DFT results

We ran r²SCAN on a complex of Hf at the Al position and a H interstitial in θ-alumina (C2/m) (most stable configuration of each charge state) (remark: the pair may not be bound; not checked against measurements) and found that its relaxation volume (charge state +2, electron reservoir at the VBM) is 14.4 Å³, its relaxation volume ΔV_rel of the +2 charge state, Fermi energy at the conduction band edge is 28.8 Å³, its biaxial strain coefficient of the formation energy ((001) plane, tensile strain positive) in charge state +2, Fermi energy at the valence-band maximum is -284 meV/% and its slope of defect formation energy vs. tensile strain, uniaxial stress along [100], charge +2, Fermi level at the valence band edge is -72 meV/%.
When polar orthorhombic (Pca21) ZrO2 with Ga on 6.25% of the cation sites and compensating vacancies on 1.56% of the O sites (clamped to the polar phase's (111) plane at +3% biaxial strain, in its own lowest orientation, one quasi-random Zr30Ga2O63 cell) is calculated with r2SCAN+rVV10 (remark: the best-oriented polar phase is strongly distorted), the cell volume normalized per cation site is 34.66 Å³ and the mean in-plane stress (tensile positive) is 5.0 GPa.
We ran r²SCAN on Li diffusing interstitially in molybdenum phosphide (P-6m2) and found that its Q_B(Li, TS) from Bader charge analysis is 0.78 e, its μ(Li) at the transition state is 0 μB, its relaxation volume at the saddle point is 9.3 Å³, its minimum Li-Mo distance at the transition state is 2.14 Å and its minimum Li-P distance at the transition state is 2.43 Å.
When La on Zr's site next to interstitial H in HfZrO4 (Pc) (polar orthorhombic phase, Hf and Zr in alternate (001) planes, charge -2, atom: Hf with 7 O at 2.01 to 2.26 Å and 1 H at 2.04 Å, 2.0 Å from the defect) is calculated with HSE06 ΔSCF on r2SCAN geometries (remark: such values missed their lab check, which had only other elements; the frozen core may make Hf's shifts 10 to 20% too large), the Hf 4f core-level binding energy shift from the defect-free crystal is -0.57 eV.